First-principles data

Crystal; Space group; Case; Theory; Result
Gd3Y5O12; R-3; -; HSE06; calculated min. direct gap 5.49 eV
K2Sb4S7; C2/c; neutral S vacancy; r2SCAN; M_tot(with vacancy) − M_tot(pristine) 0.00 μ_B